Calculated properties

| compound | space group | case | theory | remark | result |
|---|---|---|---|---|---|
| a 6-atom Cu cluster on bare TiN(111), ending in Ti | - | lowest flat-lying form | PBEsol | the slab's magnetism may be an artefact | shortest Cu-Cu distance within the cluster 2.55 Å; shortest distance to a surface Ti atom 2.37 Å; net Bader charge on the cluster -3.24 e; net Hirshfeld spin moment on the cluster 0.0 μB; adhesion energy against the free cluster frozen in this shape (positive if bound) 13.41 eV |
| bare Ru(0001) | - | reaction Ru(tmm)(CO)3 → Ru(tmm)(CO)2* + CO* (Ru(tmm)(CO)3 = tricarbonyl(trimethylenemethane)ruthenium) at a full inhibitor layer of isopropanol (bound by iPrOH → C3H7O* + ½ H2; 3.8 per nm²), less one molecule per cell,, 1.57 nm² cell, gas at 10 Pa | transition-state theory on optB88-vdW//r²SCAN+rVV10 | not checked against measurements; an unconfirmed saddle; the inhibitors move aside, over an unknown barrier; with estimated vibrations | Arrhenius activation energy of the reaction from the adsorbed state (250 °C) 0.26 eV; log10 of the rate constant of the reaction from the adsorbed state in s⁻¹ (250 °C) 10.6; log10 of the reverse rate constant in s⁻¹ (250 °C) 9.9; log10 of the forward rate per site in s⁻¹, ignoring the reverse reaction (250 °C) 4.2 |
| melt-quenched amorphous InGaZnO4 (quench rate 3 K/ps) | - | O atom (neighbours Ga at 1.79 Å (which has 4 O), Zn at 1.90 Å (4 O), In at 2.15 Å (6 O)), non-defective cell, melt-quench realization 5 | LAK ΔSCF on r²SCAN geometries | not checked against measurements; a learned potential made the glass | core-level O 1s binding-energy shift (relative to its element's mean in the defect-free film) 0.10 eV |
| Mn replacing Cu at the (211) twin in θ CuAl2 | - | A = 0.74 nm² per solute | r2SCAN | not checked against measurements | Rice-Wang change in the work of separation per solute atom (negative if embrittling) (solute left where the cleavage finds it) 0.10 eV; change in the work of separation per area (solute left where the cleavage finds it) 0.02 J/m²; free-surface segregation energy from a substitutional site in bulk CuAl2 (negative if bound) (solute left where the cleavage finds it) -0.14 eV |
| amorphous SiO2 with 4.1 OH per 100 Å² of surface | - | reaction [CO2]H* + RuO4 → [CO2]ORuO2(OH)* at a full inhibitor layer of HCOOH (bound by HCOOH + OH* → CHO2* + H2O; 4.1 per nm²), A = 1.45 nm², P = 10 Pa | transition-state theory on r²SCAN+rVV10 | not checked against measurements; an unconfirmed saddle; one patch of a glass that a learned potential made; the slab has a lower form; with estimated vibrations | Arrhenius activation energy of the reaction from the adsorbed state (250 °C) 0.70 eV; log10 of the prefactor of the reaction from the adsorbed state in s⁻¹ (250 °C) 11.1; log10 of the rate constant of the reaction from the adsorbed state in s⁻¹ (250 °C) 4.3; log10 of the reverse rate constant in s⁻¹ (250 °C) -11.5; log10 of the reaction probability per collision (250 °C) -5.2 |
| hydroxylated (0001) surface of wurtzite ZnO, bearing 5.6 bridging OH per nm², after uptake of 7.4 HCl per nm² | - | removal of one surface atom as ZnCl2(g), 1.08 nm² supercell | r²SCAN+rVV10 | not checked against measurements; a rebuilt layer, which a real surface needn't reach; an upper bound; the polar slab has an unscreened field | removal energy (at the easiest site found, with any ligands taken from the surface) 2.61 eV |
| GeCl⁺ formation from gas-phase GeOCl (e⁻ + GeOCl → GeCl⁺ + O + 2e⁻) | - | - | B2GP-PLYP-D3(BJ)//ωB97X-D3(BJ) | not checked against measurements | thermochemical threshold energy at 0 K 11.20 eV |
| O2 adsorbate on the clean (111) surface of nickel | - | intact molecule, surface coverage 1.20 nm^-2 | r²SCAN+rVV10 | this method missed its lab check; at best metastable, as a reacted form is lower in r2SCAN+rVV10 | adsorption energy (negative if bound) -1.77 eV |
| gas-phase reaction Ti(CH3CH(CH3)O)4 → Ti(CH3CH(CH3)O)3 + CH3CH(CH3)O | - | - | RPBE//PBE0-D3(BJ) | not checked against measurements | reaction enthalpy at 298 K 344.9 kJ/mol |
| MoNi4 intermetallic | #87 | relaxed using the r2SCAN functional | HSE06 + Boltzmann transport with a constant mean free path | the same calculation in r2SCAN missed its lab check | apparent carrier density from the size of the mean Hall coefficient at 295 K 8.75 ×10²² cm⁻³; Hall mobility at 295 K per nm of mean free path 0.625 cm²/(V s) |
| gaseous Ir(MeCp)⁻ | - | quartet, anion of: (methylcyclopentadienyl)iridium | ωB97X-D3(BJ) | - | zero-point energy 2.992 eV |
| TiO2:Ca (rutile, 1 Ca_Ti + 1 V_O in 16 f.u.) | - | lowest arrangement found, stress-free, space group Fmm2 | r²SCAN+rVV10 | not checked against measurements; the rutile cell can't hold a distortion that may lower it | effective coordination number of Ca 6; largest displacement of Ca from its ideal site 0.15 Å; largest displacement of O from its ideal site 0.40 Å |
| gas-phase reaction Zr(N(CH3)2)3Cp → Zr(N(CH3)2)3 + Cp | - | - | ωB97M-V//PBE0-D3(BJ) | not checked against measurements | reaction enthalpy at 298 K 412.0 kJ/mol |
| Ni3Sn | Pmmn | with the a axis shorter than b | r2SCAN | not checked against measurements | share of the Fermi surface area (open sheets) 100 % |
| In-Ga-Zn oxide (amorphous, 3:1:1 metal atomic ratio) | - | nearest metal to an H on metal at an O vacancy holding one H (charge +1) | LAK ΔSCF on r²SCAN geometries | not checked against measurements; a learned potential made the glass; some sites include a lasting rearrangement of the glass | scatter (1σ) of the core-level In 3d binding-energy shift (over 5 sites where that is In) 0.19 eV |
| Si | - | substitutional Ta (Ta_Si), charge 0, spin 1/2, about D2d symmetry, nucleus: Si with 4 Si at 2.35 to 2.36 Å, 3.88 Å from the atom with the most spin, mean of 4 alike | DD-PBE0 on HSE06 geometries | - | net spin on the atom (in its Voronoi cell) 0.001 electrons |
| bare β-Si3N4(0001) | - | surface N atom (bonded to 2 Si, and to C of the adsorbate; 0.3 Å below the adsorbate-free surface's top heavy atom; one of 3 alike) beside intact adsorbed pyridine, coverage 0.67 per nm² | r²SCAN ΔSCF on r²SCAN+rVV10 geometries | its lab check passed, but had no case like this; the surface is metastable, as it has a lower form | core-level N 1s binding energy (from the vacuum level of the adsorbate-free surface, calibrated to one measured line) 402.86 eV; core-level N 1s binding-energy shift (relative to the substrate's own line) 0.23 eV; initial-state part of the N 1s shift (relative to the substrate's own line) 0.09 eV; final-state (screening) part of the N 1s shift (relative to the substrate's own line) 0.14 eV |
| lutetium rhodium carbide LuRh3C | #221 | relaxed using the r2SCAN functional | LAK + Boltzmann transport with a constant relaxation time | the same calculation in r2SCAN missed its lab check on Hall coefficients for a constant mean free path; the mean Hall coefficient's sign depends on the scattering that is assumed | ordinary weak-field Hall coefficient at 295 K (negative if electron-like) 67.7 ×10⁻¹⁰ m³/C |
| Hf2Si2O5N2 glass | - | reaction Si-N + HF → Si-F + H-N of one molecule with one Si-N bond, at one 1.68 Å bond picked as typical, with the attacked Si bonded to 3 O and 1 N, and the leaving N to 2 Si and 1 Hf at angles of 117° and 121° to the bond | r²SCAN+rVV10 | a learned potential made the glass; the molecule splits at another bond first | calculated gap of the cell at Γ (in the product) 3.24 eV |
| acid hydrolysis of the Si–N bond in the silicon nitride cluster model Si(NH2)2F-NHSiH3 by H3O⁺ in aqueous solution | - | plus 4 explicit H2O, etchant conc. 1 M, proceeding associatively | ωB97M-V/SMD//B3LYP-D4 | this method missed its lab check | electronic energy of the reactant complex relative to the separated reactants -65.6 kJ/mol; electronic energy of the first transition state relative to the separated reactants (Si-O forms) -56.5 kJ/mol; electronic energy of the first intermediate relative to the separated reactants (adduct) -94.2 kJ/mol; electronic energy of the second transition state relative to the separated reactants (H transfer) -90.2 kJ/mol; electronic energy of the third transition state relative to the separated reactants (H transfer) -84.6 kJ/mol; electronic energy of the third intermediate relative to the separated reactants (adduct) -135.8 kJ/mol |
| fluorinated monoclinic ZrO2(-111), with 18.0 F per nm² | - | etch step *ZrF4 + HF(g) → *ZrF4-F + H (on 1 O) (HF splitting its H-F bond), at a site with one Zr that starts bonded to O at 1.97, O at 1.99, O at 2.24, F at 2.02, F at 2.07, F at 2.16 and F at 2.36 Å, 1.33 nm² cell | RPBE//r²SCAN+rVV10 | not checked against measurements; the surface is metastable, as it has a lower form | activation barrier (from the adsorbed state) 1.29 eV; transition-state energy (relative to the separated reactants) 1.28 eV |
| MoO adsorbed on Si-terminated tetragonal MoSi2(112) | - | - | RPBE//rev-vdW-DF2 | the same calculation in rev-vdW-DF2 missed its lab check | formation energy (against Mo(s), H2O(g) and H2(g)) -0.55 eV |
| a-In-Ga-O (cation ratio In:Ga = 3:1) | - | O atom (bonded to 3 In and 1 Ga; 3.08 Å from the defect) at interstitial H (charge +1; as a hydroxyl; nearest metals In at 2.6 Å, In at 2.7 Å, In at 2.8 Å, In at 2.9 Å and In at 3.0 Å) | LAK on r²SCAN geometries | such values missed their lab check; a learned potential made the glass; includes a lasting rearrangement of the glass | quadrupole coupling C_Q of ¹⁷O -1.15 MHz |
| In-Ga-Zn oxide (amorphous, 1:3:6 metal atomic ratio) | - | In atom (bonded to 5 O; 3.77 Å from the defect) at an O vacancy holding one H (charge -1; as H on metal; the missing O was bonded to 1 Ga and 3 Zn; nearest metals Ga at 1.7 Å, Zn at 2.0 Å, Zn at 2.7 Å, Zn at 3.1 Å and Zn at 3.2 Å) | r2SCAN | not checked against measurements; a learned potential made the glass; it may ionize in a larger cell; metals trap two of the electrons, and in HSE06 such forms are almost never as stable as charge +1; without the cell's charged background, about 0.2 eV higher per unit of positive charge; with the core hole its sign may differ | initial-state In 1s binding-energy shift (relative to its element's mean in the defect-free film) 0.06 eV; initial-state In 1s binding-energy shift (relative to the same atom without the defect) -0.14 eV |